First-principles data

Ag2 Ba1 S3 Se1 Sn1 (space group No. 1) / r2SCAN+rVV10 / electron DOS mass mde: 0.31 m₀ / effective conduction band density of states (300 K): 4.3e+18 cm^-3 / energy offset of the second conduction band from the first: 1.47 eV / hole mass: 0.45 m₀ / hole density-of-states effective mass: 0.47 m₀ / Nv at 300 K: 8e+18 cm^-3
Li1 O2 Ti1 (space group No. 70) / DFT-HSE06 / magnitude of the largest Ti magnetic moment within atomic spheres: 0.65 Bohr magnetons
LaPtP (space group P63/mmc) / DFT-r2SCAN / ε2^inter(0.5 eV): 24 / ε2^inter(0.75 eV): 14 / ε2^inter(1 eV): 10 / ε2^inter(1.25 eV): 26 / ε2^inter(1.5 eV): 19 / ε2^inter(2 eV): 9.4
C1 Ga1 Mn1 Mo1 (space group No. 187) / DFT-r2SCAN / ε2^inter(3 eV): 19 / ε2^inter(5 eV): 14
Li1 Na2 Sb1 (space group No. 194) / r2SCAN+rVV10 / ab-plane effective electron mass: 0.23 m₀ / electron effective mass along c: 0.15 m₀
Co2 Ge3 Sc3 (space group No. 63) / DFT-r2SCAN / mean Bader charge on scandium atoms: 1.55 e / mean Bader charge on cobalt atoms: -0.62 e / mean Bader charge on germanium atoms: -1.14 e
Rb3La2NpTe6 (space group C2/m) / r2SCAN+rVV10 / abs(m_spin) on Np (SOC): 3.71 Bohr magnetons / total spin magnetic moment with spin-orbit coupling: 3.88 μB per formula unit
Au2 Mg1 Sr2 (space group No. 71) / DFT-r2SCAN / average volume per atom: 27.8 Å³/atom
In3 Li3 O8 Rh1 (space group No. 166) / r2SCAN shifted to the HSE06 gap / refractive index extrapolated to infinite wavelength: 2.11 / ε∞: 4.47 / n(589 nm): 2.19 / birefringence in the long-wavelength limit: 0.153 / birefringence at 589 nm: 0.187 / E_onset (direct absorption, α = 1/μm): 1.73 eV
Al1 Rh2 Sc6 (space group No. 71) / DFT-r2SCAN / R(450 nm): 49 % / R(550 nm): 53 % / R(633 nm): 56 % / R(650 nm): 56 %
Ac1 F7 Ir1 (space group No. 4) / DFT-r2SCAN / electron DOS mass mde: 19 m₀ / effective conduction band density of states (300 K): 2.1e+21 cm^-3 / separation between the lowest conduction band and the next one of the same spin: 0.00 eV / energy distance to the bottom of the conduction band of opposite spin: 2.52 eV / hole mass: 22 m₀ / hole density-of-states effective mass: 16 m₀
B6 Si1 W12 (space group No. 204) / DFT-r2SCAN / real part ε1 of the complex permittivity for 633 nm light: 4.3 / imaginary part of the dielectric function at 633 nm: 26
B1 N2 Na2 Rb1 (space group No. 139) / DFT-r2SCAN / ab-plane hole mass: 3.6 m₀ / effective hole mass along the crystallographic c axis: 1.8 m₀
Bi5 Pt3 Te1 (space group No. 10) / r2SCAN+rVV10 / DOS at EF: 0.39 per eV per atom
F7 Fr1 Gd2 (space group No. 65) / DFT-r2SCAN / electron DOS mass mde: 42 m₀ / effective conduction band density of states (300 K): 6.7e+21 cm^-3 / separation between the lowest conduction band and the next one of the same spin: 0.00 eV / hole mass: 16 m₀ / hole density-of-states effective mass: 16 m₀ / Nv at 300 K: 1.7e+21 cm^-3
Pt2 Sc1 Zr1 (space group No. 63) / DFT-r2SCAN / electric field gradient (EFG) Vzz at scandium nuclei: -1.19 ×10²¹ V/m² / (Vxx − Vyy)/Vzz at the Sc site: 0.52 / absolute value of eQV_zz/h at the scandium nucleus: 6.32 MHz / frequency of the uppermost Sc NQR line: 1.32 MHz / electric field gradient (EFG) Vzz at zirconium nuclei: -1.35 ×10²¹ V/m² / (Vxx − Vyy)/Vzz at the Zr site: 0.94
Br1 Ca1 S2 Sb1 (space group No. 12) / r2SCAN+rVV10 / electron effective mass m*: 0.47 m₀
Mo1 O36 W11 (space group No. 47) / DFT-r2SCAN / mean Bader charge on tungsten atoms: 3.24 e / mean Bader charge on molybdenum atoms: 2.96 e / mean Bader charge on oxygen atoms: -1.07 e
La2Cu3Zn2 (space group Cmcm) / DFT-r2SCAN / average volume per atom: 19.8 Å³/atom
Al1 Mn1 Ni4 (space group No. 12) / DFT-r2SCAN / max. atomic-sphere spin moment ms: 3.44 Bohr magnetons
Al1 Ga1 O8 P2 (space group No. 5) / DFT-r2SCAN / C44: 48.1 GPa / C55: 46.8 GPa / C66: 21.5 GPa / C15: 0.2 GPa / C25: 1.2 GPa / C35: -1.1 GPa
Ba3 Ga1 In1 Si2 (space group No. 44) / DFT-r2SCAN / electric field gradient (EFG) Vzz at indium nuclei: 5.60 ×10²¹ V/m² / (Vxx − Vyy)/Vzz at the In site: 0.67 / absolute value of eQV_zz/h at the indium nucleus: 105 MHz / frequency of the uppermost In NQR line: 16.8 MHz / electric field gradient (EFG) Vzz at gallium nuclei: 1.41 ×10²¹ V/m² / (Vxx − Vyy)/Vzz at the Ga site: 0.38
VMo2B2 (space group P4/mbm) / DFT-r2SCAN / real part ε1 of the complex permittivity for 633 nm light: 2.2 / imaginary part of the dielectric function at 633 nm: 28
Fe3 O14 P4 (space group No. 1) / r2SCAN+U / dNN(P–O): 1.49 Å / dNN(Fe–O): 1.90 Å